DFT results

Formula; Space group; Case; Method; Remark; Defect formation energy [eV]
MnNaCs2H6; P-3m1; neutral cesium monovacancy (V_Cs), 30-atom supercell, elemental reference states; PBEsol; -; 1.23
GaIn2Sc2N5; R-3m; neutral nitrogen monovacancy (V_N) (next to 6 In), 30-atom supercell, elemental reference states; PBEsol; -; 1.81
Au4La3Sr; P4/mmm; neutral lanthanum monovacancy (V_La) (site 3 of 3), 32-atom supercell, elemental reference states; HSE06; doubtful: it includes the strain energy of another functional's geometry; 1.91
Al2HfSc9; P4/mmm; neutral scandium monovacancy (V_Sc) (site 1 of 4), 24-atom supercell, elemental reference states; SevenNet-0 (machine-learned potential); -; 1.55
Al5Ga3P8; Amm2; neutral hydrogen interstitial defect (H_i), 32-atom supercell, elemental reference states; WC; doubtful: it includes the strain energy of another functional's geometry; 1.66
Cd3Mg2S3Te2; Cm; neutral sulfur monovacancy (V_S) (site 1 of 3), 30-atom supercell, elemental reference states; PET-OMAD-S (machine-learned potential); -; 4.20
Al3InP3As; R3m; neutral antisite indium on the phosphorus sublattice (In_P) (next to 1 Al and 3 In), 32-atom supercell, elemental reference states; r²SCAN; doubtful; 3.04
Hf4SSe5Te2; P3m1; neutral antisite tellurium on the selenium sublattice (Te_Se) (site 2 of 5), 36-atom supercell, elemental reference states; PET-MAD-S 1.6 (machine-learned potential); doubtful: it includes the strain energy of another functional's geometry; 0.93
Sc4SSe5; C2/m; neutral scandium monovacancy (V_Sc) (next to 1 S and 5 Se), 30-atom supercell, elemental reference states; PET-OMAD-S (machine-learned potential); -; 5.75
Cu3SrO4; P4/mmm; neutral strontium monovacancy (V_Sr), 32-atom supercell, elemental reference states; HSE06; doubtful: it includes the strain energy of another functional's geometry; 7.22
PbCd2Hg2Se5; P1; neutral Se vacancy (next to 1 Cd, 1 Hg and 2 Pb), 30-atom cell, from the pure elements; HSE06; doubtful: it includes the strain energy of another functional's geometry; 1.10
IrZr6Te2; P31m; neutral tellurium monovacancy (V_Te), 27-atom supercell, elemental reference states; SevenNet-l3i5 (machine-learned potential); -; 2.83
ZnFeLa2O6; R-3; neutral antisite iron on the zinc sublattice (Fe_Zn), 40-atom supercell, elemental reference states; WC; doubtful: it includes the strain energy of another functional's geometry; -0.24
HfTiIr4Zn2; P4/mmm; neutral Zn vacancy (site 1 of 2), 32-atom cell, from the pure elements; TM; doubtful: it includes the strain energy of another functional's geometry; 2.72
Sc3BC3; P4/mmm; neutral boron monovacancy (V_B), 28-atom supercell, elemental reference states; PET-OMat-S (machine-learned potential); -; 1.87
Sc4PdAg3; P4/mmm; neutral Ag-on-Sc antisite (8-fold site), 32-atom cell, from the pure elements; HSE06; doubtful: it includes the strain energy of another functional's geometry; 0.75
Fe4La3CaO12; Pm; neutral antisite lanthanum on the iron sublattice (La_Fe) (site 2 of 2), 40-atom supercell, elemental reference states; r²SCAN; doubtful: two programs disagree under PBEsol; -1.49
AgKCl3; C2/c; neutral silver self-interstitial (Ag_i), 30-atom supercell, elemental reference states; r²SCAN+D3(BJ)-ATM; doubtful: it includes the strain energy of another functional's geometry; -0.40
BiMnMg14; P-6m2; neutral manganese self-interstitial (Mn_i), 32-atom supercell, elemental reference states; HSE06; doubtful: it includes the strain energy of another functional's geometry; 2.74
Ga7InSb8; Pmm2; neutral lithium interstitial defect (Li_i), 32-atom supercell, elemental reference states; PET-OMat-S (machine-learned potential); -; -0.48
GaCu2PdSc4; R-3m; neutral antisite gallium on the scandium sublattice (Ga_Sc) (8-fold site), 32-atom supercell, elemental reference states; r²SCAN+D3(BJ); -; 0.83
Ga4In4As7Sb; Pm; neutral indium monovacancy (V_In) (site 4 of 4), 32-atom supercell, elemental reference states; r²SCAN; doubtful; 3.44
Mg2Ir2Si; P4/mbm; neutral Si vacancy, 40-atom cell, from the pure elements; optPBE-vdW; doubtful: it includes the strain energy of another functional's geometry; 1.78
Ga2PdPtCa; P4/nmm; neutral antisite gallium on the palladium sublattice (Ga_Pd), 30-atom supercell, elemental reference states; r²SCAN; -; 1.03